At the optB88-vdW level, SrBi3 [Pm-3m] shows a bulk modulus B_0 of 42 GPa.
At the SevenNet-l3i5 (machine-learned potential) level, WMoC [R3m, No. 160] shows a bulk modulus B_0 of 240 GPa.
According to PET-MAD-S 1.6 (machine-learned potential), Ta2AsP [P-6m2, No. 187] has a bulk modulus B_0 of 164 GPa.
According to PBE+D4, CsRb3H4 [Pm-3m, No. 221] has a bulk modulus B_0 of 12 GPa.